{"compound": "ScTiNi2Sn2", "space_group": "R3m", "method": "the bands' velocities (r2SCAN, with PBEsol's spin-orbit correction)", "ω_p (r2SCAN + SOC correction, if any) [eV]": 2.55}
{"compound": "Mo₅Ta₃", "space_group": "Immm", "method": "the bands' velocities (r2SCAN, with PBEsol's spin-orbit correction)", "ω_p (r2SCAN + SOC correction, if any) [eV]": 6.57}
{"compound": "Al₂AuTh", "space_group": "Cmcm", "system": "spin-orbit: if heavy", "method": "the bands' velocities (r2SCAN, with PBEsol's spin-orbit correction)", "ω_p (r2SCAN + SOC correction, if any) [eV]": 3.18}
{"compound": "titanium tin carbide MAX phase", "method": "the bands' velocities (r2SCAN, with PBEsol's spin-orbit correction)", "ω_p (r2SCAN + SOC correction, if any) [eV]": 4.59}